DFT results

When ZrZn3S5 (space group P63/mmc) is calculated with r²SCAN+rVV10, the volume is 21.2 Å3/atom.